| Crystal | Symmetry | Functional | Calculated minimum direct band gap [eV] |
|---|---|---|---|
| ordered CsBa₀.₅Sr₀.₅Sb | P4/nmm, No. 129 | HSE06 | 1.71 |